DFT results

Rh4Co in I4/m
functional: SCAN
density of states within about 0.2 eV of the Fermi level: 1.226 states/eV per atom
spin polarisation near the Fermi level: -4.08 %
largest spin moment on one atom: 2.226 μB

Mo2IrAg2Pt3 in Pmm2
functional: r2SCAN
density of states within about 0.2 eV of the Fermi level: 0.898 states/eV per atom
shear modulus (Hill average): 73.37 GPa
Young's modulus (Hill average): 200.0 GPa
Poisson's ratio (Hill average): 0.363
longitudinal speed of sound in a polycrystal: 4.631 km/s
transverse speed of sound in a polycrystal: 2.147 km/s

GaZr2B in R-3m, +0.5% biaxial strain in the (11-20) plane
functional: PBEsol
density of states within about 0.2 eV of the Fermi level: 0.477 states/eV per atom
mean Fermi velocity: 4.484 10⁵ m/s
energy relative to the unstrained cell: 0.568 meV/atom
mean in-plane stress, positive in tension: 1.087 GPa

In2GaPBi2 in I-4m2, +3.6% shear strain between [001] and [110]
functional: r2SCAN
density of states within about 0.2 eV of the Fermi level: 0.042 states/eV per atom
energy relative to the unstrained cell: 3.812 meV/atom
shear stress: 1.058 GPa

Ga2InSe4 in P-42m
functional: BEEF-vdW
density of states within about 0.2 eV of the Fermi level: 0.351 states/eV per atom

Nb (niobium) in Fd-3m
functional: r2SCAN+SOC
density of states within about 0.2 eV of the Fermi level: 0.957 states/eV per atom

VZr2Si2 in P4/mbm
functional: r2SCAN
density of states within about 0.2 eV of the Fermi level: 0.515 states/eV per atom

Au2CeP2 in I4/mmm
functional: r2SCAN
density of states within about 0.2 eV of the Fermi level: 0.828 states/eV per atom

Sr2N in R-3m, on the lattice of Ba2N
functional: optB88-vdW
density of states within about 0.2 eV of the Fermi level: 0.315 states/eV per atom
mean Fermi velocity: 4.908 10⁵ m/s

Pd7V in Fm-3m
functional: OFR2
density of states within about 0.2 eV of the Fermi level: 1.480 states/eV per atom
spin polarisation near the Fermi level: 38.17 %
largest spin moment on one atom: 1.813 μB

Ga2In in I4/mmm, +1% biaxial strain in the (001) plane
functional: HSE06
density of states within about 0.2 eV of the Fermi level: 0.378 states/eV per atom
mean Fermi velocity: 14.59 10⁵ m/s

Zr4MnPd3 in P4/mmm
functional: PBEsol
density of states within about 0.2 eV of the Fermi level: 0.896 states/eV per atom
Young's modulus (Hill average): 85.84 GPa
elastic constant C11: 181.9 GPa
elastic constant C12: 121.0 GPa
elastic constant C13: 151.7 GPa
elastic constant C33: 191.1 GPa

Mn2FeSn in P4/mmm
functional: r2SCAN
density of states within about 0.2 eV of the Fermi level: 0.630 states/eV per atom
mean Fermi velocity: 4.506 10⁵ m/s
spin polarisation near the Fermi level: -37.63 %
largest spin moment on one atom: 3.689 μB

Nb2WMo4 in Fmm2, +1.2% uniaxial strain along [010]
functional: PBEsol
density of states within about 0.2 eV of the Fermi level: 0.546 states/eV per atom
energy relative to the unstrained cell: 1.694 meV/atom
uniaxial stress, positive in tension: 2.985 GPa

Pt2NbSSe5 in P3m1
functional: r2SCAN
density of states within about 0.2 eV of the Fermi level: 0.275 states/eV per atom

Ti2YS4I in P4/mmm, -2% biaxial strain in the (001) plane
functional: r2SCAN
density of states within about 0.2 eV of the Fermi level: 0.614 states/eV per atom
energy relative to the unstrained cell: 13.97 meV/atom
mean in-plane stress, positive in tension: -4.210 GPa